crystal & space group & system & method & remark & result \\
\hline
otherwise H-covered Si(001) with a (2×1) reconstruction & - & reaction SiH2Cl2(g) → SiH2Cl* + Cl* (dissociative adsorption) at the two atoms of one dimer (bare Si and bare Si), surface supercell of 2.36 nm² & transition-state theory on HSE06-D3(BJ)//r2SCAN+rVV10 with a CCSD(T) cluster correction & r2SCAN+rVV10 missed its lab check on barriers & decadic logarithm of the rate per available site in 1/s, from the gas phase over the barrier, at 1 Torr and 400 °C 2.6; decadic logarithm of the rate per available site in 1/s, from the gas phase over the barrier, at 1 Torr and 600 °C 2.4; decadic logarithm of the rate per available site in 1/s, from the gas phase over the barrier, at 1 Torr and 800 °C 2.3; decadic logarithm of the rate per available site in 1/s, from the gas phase over the barrier, at 1 Torr and 1000 °C 2.2; log10 of the rate coefficient in s⁻¹ for crossing the barrier out of the adsorbed state at 400 °C 10.9; log10 of the rate coefficient in s⁻¹ for crossing the barrier out of the adsorbed state at 600 °C 11.1 \\
Ti-doped polar orthorhombic Hf₀.₅Zr₀.₅O₂ (Pca2₁) with Ti on 6.25% of cation sites & - & in-plane lattice fixed to the polar phase's (001) plane at +2% biaxial strain, most stable orientation of this phase, one Hf₁₅Zr₁₅Ti₂O₆₄ special quasirandom structure & HSE06 on r2SCAN+rVV10 geometries & not checked against measurements & total energy relative to the ferroelectric orthorhombic (Pca2_1) film -11.6 meV per formula unit \\
gaseous SnMe2F2 & - & - & PBE0-D3(BJ) & - & Sn-L bond length (L bound through C) 2.115 Å; Sn-L bond length (L bound through F) 1.925 Å; IAO charge on the central Sn 1.72 e; central-atom Sn charge from Bader charge analysis 2.08 e \\
fluorine at the (101̄1)[12̄10] symmetric tilt grain boundary in hcp ruthenium & - & substitutional at the most compressed Ru site, one solute per 0.66 nm² & DFT-r2SCAN & this method missed its lab check & E_seg vs. substitutional solute in bulk Ru (E_seg < 0: segregation favored) -0.66 eV \\
gaseous SiCl2(OSiMe3) & - & name: dichloro(trimethylsiloxo)silicon & ωB97M-V//ωB97X-D3(BJ) & - & cation relaxation energy (E_relaxed − E_neutral geometry) -1.67 eV; change in anion energy upon geometry optimization from the neutral structure -1.15 eV \\
amorphous InGaZnO₄ & - & O atom (bonded to 4 In; 3.58 Å from the defect) at an O vacancy (charge 0; the missing O was bonded to 1 In, 1 Ga and 1 Zn; nearest metals In at 1.8 Å, Zn at 1.9 Å, Ga at 2.3 Å, In at 2.9 Å and In at 3.5 Å) & DFT-r2SCAN & such values missed their lab check; a learned potential made the glass & ¹⁷O C_Q -2.47 MHz; asymmetry η_Q of the quadrupole coupling tensor 0.77 \\
h-boron nitride & P6₃/mmc & titanium interstitial & r2SCAN+rVV10 with HSE06 band edges & a lower state may be missing; less sure for a partly filled d or f shell; the host's gap may be too narrow & trap level E_t − E_v (+1/0) 3.88 eV; trap depth E_c − E_t (+1/0) 1.63 eV; trap level E_t − E_v (0/−1) 4.73 eV; trap depth E_c − E_t (0/−1) 0.79 eV \\
CH3NCH2 adsorbed on Si-terminated tetragonal MoSi2(112) precovered with 1.6 N(CH3)2 per nm² & - & A = 1.24 nm² & r2SCAN+rVV10//rev-vdW-DF2 & the same calculation in rev-vdW-DF2 missed its lab check on clean surfaces & chemisorption or physisorption energy (negative if bound) -1.71 eV; ΔΔE_ads vs. clean surface (positive = weaker binding) 0.11 eV \\
Hf vacancy on Si-terminated C49 HfSi2(021) & - & non-reconstructed surface & RPBE & not checked against measurements; its lowest form is Si vacancy plus Hf vacancy plus Si adatom; a lower form of the defect may exist; another, rearranged cut of this plane is lower; this ideal face wouldn't be stable in equilibrium & E_form^eff (T = 300 °C, vs. bulk crystal at exact stoichiometry) 0.96 eV \\
α-cristobalite SiO2(101) with 4.9 single silanols per nm² & - & reaction O-SiHCl2* + H → O-SiHCl* + HCl (ligand's removal by a hydrogen atom; following O-H* + SiHCl3 → O-SiHCl2* + HCl; the grafted Si is bonded to one O of the surface), 1.63 nm² cell & RPBE//r2SCAN+rVV10 & not checked against measurements & net energy change from isolated reactants to isolated products 0.03 eV; relative energy of the adsorbed product state before desorption (separated reactants = 0) 0.00 eV; energy required to desorb the gaseous product 0.03 eV \\
gas-phase dissociation AlCl3(NCMe) → AlCl3 + MeCN & - & NCMe: acetonitrile & ωB97M-V//ωB97X-D3(BJ) & not checked against measurements & 0 K bond dissociation energy 1.22 eV \\
bare (111)-oriented iridium surface & - & Si atom (in C3H9Si; bonded to 3 C, and to Ir of the surface) of reacted SiMe3Cl (split into C3H9Si (on Ir) and Cl (on Ir)), areal coverage of 0.98 per square nanometer & r2SCAN ΔSCF on r2SCAN+rVV10 geometries & not checked against measurements; other products may be lower & vacuum-referenced Si 2p3/2 binding-energy shift (work function of the adsorbate-free surface added) vs. Si bonded to 3 C and Cl in gas-phase trimethylsilyl chloride -2.52 eV; initial-state part of the Si 2p3/2 shift (relative to Si bonded to 3 C and Cl in gaseous SiMe3Cl, after adding the adsorbate-free surface's work function) 0.05 eV; final-state (screening) part of the Si 2p3/2 shift (relative to Si bonded to 3 C and Cl in gaseous SiMe3Cl, after adding the adsorbate-free surface's work function) -2.57 eV \\
reactant complex of the gas-phase insertion MoH2Cp2 + SiCl2 → MoH(SiHCl2)Cp2 & - & total electron spin 0 & r2SCAN-D4//ωB97X-D3(BJ) & not checked against measurements & enthalpy change from the free reactants at 298 K -72.0 kJ/mol \\
orthorhombic Pca2₁ HfO₂ & - & film orientation (111), biaxial strain ε = +2% & r2SCAN+rVV10 & - & mass per unit volume 10.316 g cm⁻³; ω_eff of the polar phonons 289 cm^-1 \\
one Ir atom on free-standing monolayer 1H-MoS2 with two neighbouring empty S columns & - & where it lands, in a periodic sheet of 77 atoms & r2SCAN+rVV10 & - & highest occupied molecular orbital (HOMO) energy with respect to the vacuum on the atom's side of the sheet -5.56 eV; E_LUMO − E_vac (atom side) -5.10 eV \\
amorphous In-Ga-Zn oxide (In:Ga:Zn = 1:2:1) & - & O atom (bonded to 2 Ga and 1 Zn at 1.84 to 1.94 Å) (the higher in coupling of 2 such), defect-free, quenched sample 4 & LAK on r2SCAN geometries & such values missed their lab check; a learned potential made the glass & ¹⁷O C_Q 5.14 MHz \\